Crystal  Symmetry  System  Method  Remark  Result
trigonal W2SSeTe2  P3m1, trigonal  -  hybrid DFT (HSE06)  -  calculated widest gap near the Fermi level 0.487 eV; calculated gap between filled and empty levels 0.487 eV
Ba2Mg4Sn3Bi  P-4m2  neutral Sn vacancy (5-fold site), 30-atom cell, from the pure elements  DFT (r2SCAN)  -  formation energy 2.8 eV
tetragonal Ti2RuB2 (1 0 0) surface  P4/mbm, tetragonal  5.8 Å slab  mBEEF  -  density of states within about 0.2 eV of the Fermi level 0.688 states/eV per atom
La6AlSb2  P-62m  (10-10) surface, 7.3 Å film  PET-OMAD-S (machine-learned potential)  -  surface energy 0.7 J/m²
tetragonal TiNi3Zn2 (1 1 0) surface  P4/mmm, tetragonal  3.8 Å slab  GAM  -  density of states within about 0.2 eV of the Fermi level 0.811 states/eV per atom
ZrSe3  -  Sb on the Se site (Sb(Se)) (3-fold site) in a sheet, dopant: Sb, 8.33%  DFT (PBEsol)  doubtful: the cells may differ in a second way, such as a distortion that only some of them made, so their differences needn't come from the stated change  work function 5.2 eV
hexagonal WSe2  P-6m2, hexagonal  -  r2SCAN+rVV10  -  lattice constant a 3.302 Å; lattice constant c 26.50 Å
tetragonal PdCuAsO  P4/nmm, tetragonal  -  MACE-MPA-0 (machine-learned potential)  -  shear modulus (Hill average) 14.03 GPa; Young's modulus (Hill average) 38.69 GPa; elastic constant C11 113.4 GPa; elastic constant C12 79.83 GPa; elastic constant C13 33.47 GPa; elastic constant C33 45.90 GPa
monoclinic Hf6Fe5Ni  C2/m, monoclinic  Zn on the Fe site (Zn(Fe)) (site 2 of 3), 1 out of 10  PBEsol+DMFT  -  largest lasting moment of a d shell in the paramagnet 0.391 μB; largest instantaneous moment of a d shell 1.711 μB
Sr2NiO3Cl  -  thin (100)-oriented layer, approximately 8 Å thick, with V on the outermost Ni sites  optPBE-vdW  -  calculated band gap 0.2 eV
Sb6S3Se2Te4  Cm  sheet, 1 layer  r2SCAN+D3(BJ)  doubtful  ionization potential 5.2 eV
La2Cu4Ga3Sn  C222  Au substituting for Ga (5-fold site), 1 in 9  DFT (r2SCAN)  doubtful: it includes the strain energy of another functional's geometry  substitution energy 0.1 eV
trigonal Sn3GeSi8  P3m1, trigonal  neutral Sn-site vacancy (V(Sn)) (next to 3 Ge and 1 Sn), 48-atom simulation cell, with respect to the elemental phases  mBEEF  doubtful: it includes the strain energy of another functional's geometry  formation energy 2.2 eV
CdHgZnS3  P1  neutral Hg-on-S antisite (site 1 of 4), 24-atom cell  rev-vdW-DF2  -  mean outward shift of the defect site's first shell of neighbours 0.211 Å; largest shift of a host atom 0.401 Å
tetragonal ZrCo2P2 (1 0 0) surface  I4/mmm, tetragonal  5.5 Å slab  DFT (PBEsol)  -  work function 4.6 eV
hexagonal Nb4VN5  P-6m2, hexagonal  neutral interstitial H (H(i)), periodic cell with 40 atoms  AM05  -  density of states within about 0.4 eV of the Fermi level 0.173 states/eV per atom
triclinic Ge2SbS3  P-1, triclinic  Se on the Sb site (Se(Sb)), 1 out of 6  DFT (r2SCAN)  doubtful: it includes the strain energy of another functional's geometry  substitution energy 0.8 eV
rhombohedral In3Al2N2P3 (11-20) surface  R3m, rhombohedral  7.6 Å slab  hybrid DFT (HSE06)  doubtful: the run may have ended in a false, metastable or unconverged electronic or spin state  calculated band gap 1.6 eV
monoclinic MgSiPAs (0 1 0) surface  Cc, monoclinic  16.5 Å slab  DFT (PBEsol)  -  ionization potential 5.3 eV
monoclinic LuVO4  C2/c, monoclinic  Y on the vanadium site (Y(V)), 1 out of 4  r2SCAN+D3(BJ)-ATM  -  net spin moment of the cell 2 μB; largest spin moment on one atom 0.600 μB
Pd2PtAu7Ag  Cm  -  DFT-LDA  -  density of states within about 0.4 eV of the Fermi level 0.398 states/eV per atom
KRhF6  -  thin (11-20)-oriented layer, thickness t ≈ 8 Å  DFT (PBEsol)  -  work function 7.8 eV
monoclinic Mg2La3In  C2/m, monoclinic  -  r2SCAN+SOC  -  density of states within about 0.4 eV of the Fermi level 0.921 states/eV per atom
triclinic Sn2Si5C6Ge  P1, triclinic  neutral Ge self-interstitial (Ge(i)), periodic cell with 28 atoms  hybrid DFT (HSE06)  -  density of states within about 0.4 eV of the Fermi level 0.101 states/eV per atom
orthorhombic ZrInSn (0 0 1) surface  Cmcm, orthorhombic  4.2 Å slab  v2-sregTM  -  work function 4.1 eV
Al5InGa2Sb4As4  P1  -  DFT (r2SCAN)  -  hole mass (harmonic mean over directions) 0.230 m_e; energy of mixing from Al5Ga3Sb4As4 and Al5In3Sb4As4 in the Cm structure 5.662 meV/atom
rhombohedral MgCu2Zn4 (0001) surface  R-3m, rhombohedral  6.2 Å slab  hybrid DFT (HSE06)  doubtful  density of states within about 0.2 eV of the Fermi level 0.336 states/eV per atom
monoclinic Ta3MoAs3P  Cm, monoclinic  neutral Ta-site vacancy (V(Ta)) (site 1 of 3), periodic cell with 24 atoms  DFT (r2SCAN)  -  mean outward shift of the defect site's first shell of neighbours -0.070 Å; largest shift of a host atom 0.129 Å
CdHgZn2S4  Cm  -  DFT (PBEsol)  -  mean electron effective mass 0.10 electron masses
tetragonal FeIrPt6 (1 0 0) surface  I4/mmm, tetragonal  9.6 Å slab  DFT (r2SCAN)  -  work function 5.5 eV
Mg2Zn3S5  I-4m2  (100) surface, 5.8 Å film  r2SCAN+D3(BJ)  -  surface energy 0.8 J/m²
MoPt2Ge3  Pmc21  (110) surface, 10.1 Å film  SOGGA  doubtful: it includes the strain energy of another functional's geometry  surface energy 1.8 J/m²